Q: What does r2SCAN give for the (11-22) facet of hexagonal AlFe2Ta4 (P6/mmm)?
A: The surface energy is 2.66 J m⁻².